Simulation summary

We ran r2SCAN+U on Li7UO6 (lithium uranium oxide) (R3) and found that its calculated direct band gap is 2.79 eV and its calculated band gap in the presence of spin-orbit coupling is 2.57 eV.
When Ba4Co3NbO12 (barium cobalt niobium oxide) (P1) is calculated with r2SCAN+U, the hole effective mass mh* at 5° from [010] is 1.9 m0, the mh at 23° to the (100) plane normal is 24 m0 and the hole effective mass at 13 degrees from the direction perpendicular to the ab plane is 40 m0.
When Lu2SeS2 (Immm) is calculated with r2SCAN+rVV10, the cell volume per atom is 25 Å³ per atom.
When Mg6Ag10Zn (P-31m) is calculated with DFT-r2SCAN, the ε2 at 0.5 eV excluding the intraband (Drude) term is 114, the ε2 at 0.75 eV excluding the intraband (Drude) term is 40, the ε2 at 1 eV excluding the intraband (Drude) term is 19, the ε2 at 1.25 eV excluding the intraband (Drude) term is 11, the ε2 at 1.5 eV excluding the intraband (Drude) term is 7.6 and the ε2 at 2 eV excluding the intraband (Drude) term is 8.8.
We ran r2SCAN+rVV10 on YSBr (Pmmn) and found that its valence band DOS mass is 1.3 m0, its effective density of states at the valence band edge at 300 K is 3.7e+19 per cm³ and its energy separation between the two highest valence bands is 0.01 eV.
We ran r2SCAN+rVV10 on CsAuPuS3 (cesium gold plutonium sulfide) (Cmcm) and found that its effective mass of electrons is 6.40 m0.
We ran DFT-r2SCAN on Zr5Ge3 (zirconium germanide) (I4/mcm) and found that its shortest Ge–Ge bond length is 2.72 angstrom and its shortest Zr–Ge bond length is 2.76 angstrom.
When MgAuAs (F-43m) is calculated with DFT-r2SCAN, the absorption cross section per unit volume of a small sphere in water from 400 to 700 nm is 9.2 μm²/μm³ and the absorption cross section per unit volume of a small sphere in water from 700 to 1350 nm is 6.3 μm²/μm³.